With HSE, we obtain for S on the C site neighboring vanadium on the Si site in 4H-SiC in P6_3mc (4H polytype, charge +1, spin 1, on the quasi-cubic site of C and the quasi-cubic site of Si, about C3v symmetry, nucleus: Si with 4 C at 1.85 to 1.93 Å, 2.71 Å from the atom with the most spin, mean of 3 alike) a net unpaired spin inside the atomic Voronoi polyhedron of 0.016 electrons, a N_s↑ − N_s↓ in the atom's PAW sphere of 0.004 electrons, an integrated p spin density inside the atomic PAW sphere of 0.001 electrons and a d-projected spin magnetization within the atom's PAW sphere of 0.005 electrons.
With r2SCAN on HSE06 geometries, we obtain for C on O's site next to N on O's site in HfZrO4 in Pc (polar orthorhombic phase, Hf and Zr in alternate (001) planes, charge 0, spin 1/2, on the O site with 2 Hf and 2 Zr at a mean 2.19 Å and the O site with 2 Hf and 2 Zr at a mean 2.19 Å, about C1 symmetry, nucleus: C with 1 N at 1.43 Å, 2 Zr at 2.19 to 2.20 Å and 2 Hf at 2.38 to 2.60 Å, part of the defect and with the most spin) a net unpaired spin inside the atomic Voronoi polyhedron of 0.536 electrons.
Calculations on the Ca_{Hf}-Li_{i} complex in monoclinic HfO2 (charge 0, spin 1/2, about C1 symmetry, nucleus: Hf with 7 O at 2.04 to 2.24 Å, 3.43 Å from the atom with the most spin) with HSE (remark: this charge is never the stable one) yield a net unpaired spin inside the atomic Voronoi polyhedron of -0.004 electrons and a d-projected spin magnetization within the atom's PAW sphere of -0.004 electrons.
With DD-PBE0 on HSE06 geometries, we obtain for Zr on Al's site next to interstitial H in wurtzite AlN in P63mc (charge +1, spin 1/2, about Cs symmetry, nucleus: Zr with 5 N at 2.04 to 2.90 Å and 1 H at 2.09 Å, part of the defect, 2.09 Å from the atom with the most spin) (remark: this charge is never the stable one) a net unpaired spin inside the atomic Voronoi polyhedron of 0.019 electrons.
Calculations on the Sc_{Zr}-Ta_{Zr} complex in monoclinic ZrO2 (charge +1, spin 1/2, about C1 symmetry, nucleus: Sc with 7 O at 2.06 to 2.27 Å, part of the defect, 2.14 Å from the atom with the most spin) with DD-PBE0 on HSE06 geometries yield a net unpaired spin inside the atomic Voronoi polyhedron of -0.011 electrons.
Calculations on the Si_{Ga}-V_{P} complex in zinc-blende GaP (charge -1, spin 1/2, about C1 symmetry, nucleus: Ga with 3 P at 2.40 to 2.55 Å and 1 Ga at 2.69 Å, 3.45 Å from the atom with the most spin) with HSE (remark: a lower, rearranged state exists) yield a net unpaired spin inside the atomic Voronoi polyhedron of 0.048 electrons, a N_s↑ − N_s↓ in the atom's PAW sphere of 0.014 electrons, an integrated p spin density inside the atomic PAW sphere of 0.010 electrons and a d-projected spin magnetization within the atom's PAW sphere of 0.008 electrons.
With PBEsol on HSE06 geometries, we obtain for the Co_{Ga} defect in ZB GaAs (charge -1, spin 3/2, about Td symmetry, nucleus: Ga with 4 As at 2.45 to 2.46 Å, 6.94 Å from the atom with the most spin, mean of 12 alike) a net unpaired spin inside the atomic Voronoi polyhedron of 0.000 electrons.
Calculations on Li on Ga's site next to Mn on Ga's site in wurtzite GaN in P63mc (charge +1, spin 1/2, about Cs symmetry, nucleus: Mn with 4 N at 1.72 to 1.83 Å, part of the defect and with the most spin) with r2SCAN on HSE06 geometries (remark: the ground state is unsure; may not be the lowest state of this charge; may be spin-contaminated) yield a net unpaired spin inside the atomic Voronoi polyhedron of 1.938 electrons.
With HSE, we obtain for the V_{Ge}-H_{i} complex in diamond-cubic Ge (at the measured lattice, charge 0, spin 1/2, about Cs symmetry, nucleus: Ge with 4 Ge at 2.45 Å, 4.14 Å from the atom with the most spin) (remark: probably depends on the cell's size; sensitive to the k-mesh) a net unpaired spin inside the atomic Voronoi polyhedron of 0.033 electrons, a N_s↑ − N_s↓ in the atom's PAW sphere of 0.002 electrons, an integrated p spin density inside the atomic PAW sphere of 0.019 electrons and a d-projected spin magnetization within the atom's PAW sphere of 0.001 electrons.
With r2SCAN on HSE06 geometries, we obtain for interstitial Zn in zinc-blende SiGe in F-43m (an ordered alloy, charge +1, spin 1/2, about Td symmetry, nucleus: Ge with 4 Si at 2.40 to 2.47 Å and 1 Zn at 2.83 Å, 2.83 Å from the atom with the most spin, mean of 6 alike) a net unpaired spin inside the atomic Voronoi polyhedron of 0.012 electrons.
Calculations on the Al_{Si}-N_{O} complex in zircon-type HfSiO4 (charge +1, spin 1/2, about C1 symmetry, nucleus: Hf with 8 O at 2.04 to 2.42 Å, 3.32 Å from the atom with the most spin) with DD-PBE0 on HSE06 geometries (remark: this charge is never the stable one) yield a net unpaired spin inside the atomic Voronoi polyhedron of 0.005 electrons.
With HSE, we obtain for the Pd_{Sn} defect in rutile SnO2 (charge +1, spin 1/2, about C2v symmetry, nucleus: Pd with 6 O at 1.95 to 2.00 Å, part of the defect, 1.95 Å from the atom with the most spin) a net unpaired spin inside the atomic Voronoi polyhedron of 0.143 electrons, a N_s↑ − N_s↓ in the atom's PAW sphere of -0.001 electrons, an integrated p spin density inside the atomic PAW sphere of -0.003 electrons and a d-projected spin magnetization within the atom's PAW sphere of 0.146 electrons.
Calculations on the Hf_{Al}-Zr_{Al} complex in sapphire (Al2O3) (charge -1, spin 1/2, about C1 symmetry, nucleus: Zr with 6 O at 2.08 to 2.23 Å, part of the defect and with the most spin) with r2SCAN on HSE06 geometries yield a net unpaired spin inside the atomic Voronoi polyhedron of 0.379 electrons.
Calculations on the Pt_{Si}-Sn_{Si} complex in diamond cubic Si in Fd-3m (charge +1, spin 1/2, about Cs symmetry, nucleus: Si with 4 Si at 2.35 Å, 3.76 Å from the atom with the most spin, mean of 2 alike) with DD-PBE0 on HSE06 geometries yield a net unpaired spin inside the atomic Voronoi polyhedron of 0.028 electrons.